Simulation summary

DFT-HSE06 gives the (010) surface of Fe2Nb2O7 [C2/m] (4.0 Å film) (remark: doubtful: this k-mesh is coarse for a metal) an E_vac − E_CBM of 3.48 eV. HISS gives Pb5SSe3Te(010) [#8] (slab thickness = 8.7 Å) an E_vac − E_CBM of 3.35 eV. DFT-HSE06 predicts that NbVO5(010) [#11] (slab thickness = 7.4 Å) has an E_vac − E_CBM of 4.50 eV. HSE06+D3(BJ) gives an isolated sheet of ZrTi2Se6 [#12] (number of layers: 2) (remark: doubtful) an E_vac − E_CBM of 5.25 eV. DFT-r2SCAN gives the (100) surface of Li2PbGeSe4 [I-42m] (3.4 Å film) an E_vac − E_CBM of 3.87 eV. DFT-HSE06 gives KMgSbCl6(11-20) [#149] (slab thickness = 6.7 Å) an E_vac − E_CBM of 3.12 eV. DFT-HSE06 predicts that Hg2ZnTe3(11-20) [#156] (slab thickness = 9.0 Å) has an E_vac − E_CBM of 3.89 eV. DFT-PBEsol gives Y2AuP2O(110) [#12] (slab thickness = 7.7 Å) an E_vac − E_CBM of 3.27 eV.